{"formula": "GaScCdSe2Te2", "sg": "C2", "xc": "PBEsol", "bulk modulus B [GPa]": 26}
{"formula": "Mg3SnO4", "sg": "P-4m2", "xc": "PBEsol", "remark": "without LO-TO splitting", "top zone-centre optical mode [cm^-1]": 597}
{"formula": "Sn3Si2C3", "sg": "Fmm2", "case": "in the unit cell of Ge3Si2C3", "xc": "TM", "density of states within about 0.2 eV of the Fermi energy [states/eV per atom]": 0.123}
{"formula": "Ga3AlP3Sb", "sg": "R3m", "xc": "PBEsol", "second-order elastic constant C44 [GPa]": 36.60, "Voigt-Reuss-Hill Poisson ratio ν_VRH": 0.274, "calculated Vickers hardness (empirical relation) [GPa]": 5.796, "longitudinal acoustic velocity (polycrystalline average) [km/s]": 5.401, "shear sound speed (polycrystalline) [km/s]": 3.015, "Debye temperature derived from elastic moduli [K]": 355.8}
{"formula": "TaSe2", "sg": "P-6m2", "xc": "rVV10", "lowest optical phonon frequency at Γ (imaginary shown as negative) [cm^-1]": 14.13}
{"formula": "MgAs2P2", "sg": "P21/c", "xc": "r²SCANh", "MgP4–MgAs4 mixing energy (P21/c endmembers as reference) [meV per atom]": 32.44}
{"formula": "PtCoH6", "sg": "R-3", "xc": "r2SCAN", "formation energy [eV/atom]": 0.13}
{"formula": "Al2GaBN4", "sg": "I-4", "case": "P = 4 GPa", "xc": "MS1", "mean atomic volume [Å³/atom]": 9.2}
{"formula": "ScHfZnGa", "sg": "P4mm", "xc": "r2SCAN", "remark": "doubtful", "unscreened plasma energy in the basal plane [eV]": 2.325}
{"formula": "BiSbSeTe2", "sg": "P2/m", "xc": "rVV10", "lowest optical phonon frequency at Γ (imaginary shown as negative) [cm^-1]": 39.26}
{"formula": "Ag3CuTi2", "sg": "P-6m2", "xc": "r2SCAN", "formation energy [eV/atom]": 0.09}
{"formula": "SrLiP", "sg": "P63/mmc", "case": "in the unit cell of LiBaP", "xc": "HSE06", "computed minimum vertical band gap [eV]": 1.644}
{"formula": "Zn5MgTe6", "sg": "P3m1", "xc": "PBEsol", "mean atomic volume [Å³/atom]": 28.8}
{"formula": "PbSnGe4", "sg": "Imm2", "xc": "PET-OMAD-S (machine-learned potential)", "remark": "without LO-TO splitting", "top zone-centre optical mode [cm^-1]": 261}
{"formula": "PbBa2GeO6", "sg": "P21", "xc": "r2SCAN", "mean atomic volume [Å³/atom]": 18.3}
{"formula": "TiZrBe4", "sg": "Immm", "xc": "r2SCAN", "remark": "without LO-TO splitting", "top zone-centre optical mode [cm^-1]": 636}
{"formula": "NbW3", "sg": "P4/mmm", "xc": "PBEsol", "orientationally averaged ρλ figure of merit [10⁻¹⁶ Ω m²]": 8.551, "bulk resistivity × MFP, basal plane [10⁻¹⁶ Ω m²]": 8.618, "ρ0 × λ (∥ c) [10⁻¹⁶ Ω m²]": 8.421, "Voigt-Reuss-Hill Poisson ratio ν_VRH": 0.305, "longitudinal acoustic velocity (polycrystalline average) [km/s]": 5.227, "shear sound speed (polycrystalline) [km/s]": 2.769}
{"formula": "AuNCO", "sg": "Cmcm", "xc": "r2SCAN", "remark": "doubtful: two programs disagree under PBEsol", "b lattice parameter [Å]": 13.86}
{"formula": "Ag2RhTi", "sg": "I4/mmm", "xc": "MACE-MPA-0 (machine-learned potential)", "lowest optical phonon frequency at Γ (imaginary shown as negative) [cm^-1]": 103.6}
{"formula": "AlPt", "sg": "P4/nmm", "xc": "LDA", "mean atomic volume [Å³/atom]": 14.3}
{"formula": "Mg3Ba2Ge", "sg": "R-3m", "xc": "HSE06", "computed band gap [eV]": 0.00}
{"formula": "Gd3MgO", "sg": "R-3m", "xc": "PBEsol", "mean atomic volume [Å³/atom]": 22.3}
{"formula": "InPd9Sb2", "sg": "P-3m1", "case": "in the unit cell of Ni9InSb2", "xc": "SOGGA11", "computed band gap [eV]": 0.00}
{"formula": "TaLuYAsO8", "sg": "I-4m2", "xc": "TASK", "directionally averaged hole effective mass (harmonic mean) [m_0]": 4.404}